Simulation summary

TiTaSi2(100) surface (space group Immm), 3.6 Å thick film by DFT-PBE => surface energy 2.03 J/m²